* hafnium zirconium titanium nitride HfZrTi$_2$N$_4$ in R3m: PET-OMAD-S (machine-learned potential) bulk modulus 253 GPa
* gallium aluminum antimonide Ga$_6$AlSb$_7$ in Imm2, pressurized to 3 GPa: DFT (r2SCAN) electron effective mass 0.14 electron masses